bare monoclinic HfO2(001), ordered monolayer of the carboxylic acid C5H10O2 (R-COOH → RCOO* + H*, R = butyl, H* on a surface anion), 3.79 molecules per nm², 1 per cell by BEEF-vdW on rev-vdW-DF2 geometries (remark: this kind of calculation missed its lab check; such changes were mostly too negative; includes a rearrangement of the surface) => change in work function on coating (the step in the vacuum level, with no band bending) -1.77 eV
clean TiN(100) surface, ordered monolayer of the carboxylic acid C5H10O2 (R-COOH → RCOO* + ½ H2, R = butyl), surface density 3.74 molecules per nm², 1 in each cell by r2SCAN+rVV10 on rev-vdW-DF2 geometries (remark: this kind of calculation missed its lab check; such changes were mostly too negative) => change in work function on coating 0.27 eV
bare Mo(110), ordered monolayer of the thiol C6H6S (R-SH → RS* + ½ H2, R = phenyl), 3.58 molecules per nm², 1 per cell by rev-vdW-DF2 (remark: this kind of calculation missed its lab check; such changes were mostly too negative) => change in work function on coating -1.15 eV
bare α-Al2O3(0001), ordered monolayer of the thiol C11H22S (R-SH → RS* + H*, R = undec-10-enyl, H* on a surface anion), 2.56 molecules per nm², 1 per cell by optB88-vdW on rev-vdW-DF2 geometries (remark: this kind of calculation missed its lab check; such changes were mostly too negative) => change in work function on coating (the step in the vacuum level, with no band bending) 0.71 eV